Calculated properties

Q: What does r2SCAN meta-GGA give for orthorhombic Hf<sub>4</sub>InN<sub>2</sub> (Cmcm)?
A: The enthalpy of formation is -1.1 eV/atom.